Simulation summary

We ran HSE06 on r²SCAN geometries on the (110) antiphase boundary in BAs (F-43m) (after sliding sideways from the ideal structure, repeated every 30 Å) (remark: not checked against measurements) and found that its theoretical BGN is 0.328 eV, its VBM shift relative to the perfect crystal is 0.042 eV, its conduction band offset relative to the perfect crystal (positive upward) is -0.286 eV and its theoretical reference band gap, defect-free bulk is 1.827 eV.